Calculated properties

2H-tungsten diselenide, Sr-for-W substitution (Sr_{W}) by HSE06 hybrid DFT (remark: this charge state isn't settled) -> distance from the Sr atom to its nearest neighbour, Se (charge -3) 2.76 Å, displacement of the Sr atom from the lattice site (charge -3) 0.01 Å